Calculated properties

crystal & system & method & remark & result \\
\hline
adsorbate-free monoclinic HfO₂(001) surface & ordered monolayer of the thiol C12H10S (R-SH → RS* + H*, R = biphenyl-4-yl, H* on a surface anion), areal density 2.53 nm⁻², 2-molecule supercell & rev-vdW-DF2 & not checked against measurements; includes a rearrangement of the surface & energy of reaction per attached molecule starting from the unfunctionalised substrate and the gas (negative if downhill) -2.22 eV; SAM formation energy per area vs the unfunctionalized surface and gas-phase precursor (favorable when negative) -5.6 eV/nm² \\
bare Cu2O(111) & ordered monolayer of the phosphonic acid C11H25O4P (R-PO(OH)2 → RPO3H* + H*, R = 11-hydroxyundecyl, H* on a surface anion), 3.23 molecules per nm², 1 per cell & optB88-vdW on rev-vdW-DF2 geometries & not checked against measurements; a non-stoichiometric surface may be more stable; includes a rearrangement of the surface & energy of reaction per attached molecule starting from the unfunctionalised substrate and the gas (negative if downhill) -3.53 eV \\
bare Cu(100) & ordered monolayer of the thiol C18H38S (R-SH → RS* + ½ H2, R = octadecyl), 4.51 molecules per nm², 2 per cell & BEEF-vdW on rev-vdW-DF2 geometries & not checked against measurements; without the metal adatoms that real thiolates bind & energy of reaction per attached molecule starting from the unfunctionalised substrate and the gas (negative if downhill) -2.26 eV \\
pristine α-Al₂O₃(0001) & ordered monolayer of the carboxylic acid C13H26O2 (R-COOH → RCOO* + H*, R = dodecyl, H* on a surface anion), areal density 5.11 nm⁻², 1-molecule supercell & rev-vdW-DF2 & not checked against measurements & energy of reaction per attached molecule starting from the unfunctionalised substrate and the gas (negative if downhill) -3.04 eV; SAM formation energy per area vs the unfunctionalized surface and gas-phase precursor (favorable when negative) -15.5 eV/nm² \\
bare W(110) & ordered monolayer of the alkyne C20H38 (R-C≡CH → RCC* + ½ H2, R = octadecyl), 4.72 molecules per nm², 1 per cell & BEEF-vdW on rev-vdW-DF2 geometries & not checked against measurements & energy of reaction per attached molecule starting from the unfunctionalised substrate and the gas (negative if downhill) -4.48 eV; Φ_bare 5.07 eV \\
adsorbate-free monoclinic WO₃(001) surface & ordered monolayer of the alcohol C18H38O (R-OH → RO* + H*, R = octadecyl, H* on a surface anion), areal density 3.69 nm⁻², 2-molecule supercell & BEEF-vdW on rev-vdW-DF2 geometries & not checked against measurements; protons moved, so the layer isn't quite the equation's product & energy of reaction per attached molecule starting from the unfunctionalised substrate and the gas (negative if downhill) -2.01 eV \\
(110) face of bare molybdenum & ordered monolayer of the phosphonic acid C10H6F17O3P (R-PO(OH)2 → RPO3* + H2, R = 1H,1H,2H,2H-perfluorodecyl), areal density 2.38 nm⁻², 1-molecule supercell & optB88-vdW on rev-vdW-DF2 geometries & not checked against measurements & energy of reaction per attached molecule starting from the unfunctionalised substrate and the gas (negative if downhill) -4.37 eV \\
(0001) face of bare ruthenium & ordered monolayer of the amine C6H7N (R-NH2 → RNH2*, R = phenyl), areal density 3.97 nm⁻², 2-molecule supercell & rev-vdW-DF2 & not checked against measurements & energy of reaction per attached molecule starting from the unfunctionalised substrate and the gas (negative if downhill) -1.23 eV; SAM formation energy per area vs the unfunctionalized surface and gas-phase precursor (favorable when negative) -4.9 eV/nm²; Φ_bare 5.34 eV \\
clean TiN(100) surface & ordered monolayer of the phosphonic acid C11H25O3P (R-PO(OH)2 → RPO3H* + ½ H2, R = undecyl), areal density 4.48 nm⁻², 2-molecule supercell & optB88-vdW on rev-vdW-DF2 geometries & not checked against measurements & energy of reaction per attached molecule starting from the unfunctionalised substrate and the gas (negative if downhill) -4.51 eV \\
clean TiO₂ anatase (101) & ordered monolayer of the carboxylic acid C9H18O2 (R-COOH → RCOO* + H*, R = octyl, H* on a surface anion), areal density 5.17 nm⁻², 2-molecule supercell & r2SCAN+rVV10 on rev-vdW-DF2 geometries & not checked against measurements & energy of reaction per attached molecule starting from the unfunctionalised substrate and the gas (negative if downhill) -1.91 eV \\
(110) face of bare tantalum & ordered monolayer of the carboxylic acid C13H26O2 (R-COOH → RCOO* + ½ H2, R = dodecyl), areal density 3.72 nm⁻², 2-molecule supercell & r2SCAN+rVV10 on rev-vdW-DF2 geometries & not checked against measurements; a carboxylate has bent over, and binds through its carbon too & energy of reaction per attached molecule starting from the unfunctionalised substrate and the gas (negative if downhill) -4.61 eV \\